Simulation summary

We ran DFT-r2SCAN on an AlLa6Te2(10-10) slab (#189) (22.4 Å thick film) and found that its computed band gap is 0.00 eV.

When a Ti2N2S(010) slab (#36) (8.9 Å thick film) is calculated with DFT-HSE06, the computed band gap is 2.64 eV.

We ran AM05 on ScRbF2Cl2 (#123) and found that its computed band gap is 4.26 eV.

When the (100) surface of NiAu5 (C2/m) (4.4 Å film) is calculated with DFT-HSE06, the computed band gap is 0.00 eV.

We ran EV93 on a B4PAs2Sb(010) slab (#8) (3.4 Å thick film) and found that its computed band gap is 1.16 eV.

When a CoRu4Mo(11-20) slab (#187) (8.1 Å thick film) is calculated with DFT-HSE06, the computed band gap is 0.00 eV.

We ran AM05 on an AlMn2Si(100) slab (#139) (3.7 Å thick film) and found that its computed band gap is 0.00 eV.

We ran PBEsol+DMFT on Sr2MnO3Cl (P4/nmm) and found that its computed band gap is 0.88 eV.

When a 2D sheet of MgCaSbI (#166) (2-layer slab) is calculated with rVV10, the computed band gap is 1.49 eV.

When LiNaPb2Cl6 (R3) is calculated with rev-vdW-DF2, the computed band gap is 3.76 eV.

We ran DFT-HSE06 on a RhMg2(001) slab (#63) (13.4 Å thick film) and found that its computed band gap is 0.00 eV.

We ran HISS on Cu4PdPt5 (#123) and found that its computed band gap is 0.00 eV.

When a Pd5Pt2(001) slab (#12) (18.2 Å thick film) is calculated with DFT-PBEsol, the computed band gap is 0.00 eV.

We ran SOGGA11-X on FePSe (P21/c) and found that its computed band gap is 2.63 eV.

When the (010) surface of RbNbS3 (Cmc21) (12.2 Å film) is calculated with DFT-HSE06, the computed band gap is 0.49 eV.

We ran DFT (LDA) on Cu3SbTe2S2 (#1) and found that its computed band gap is 0.00 eV.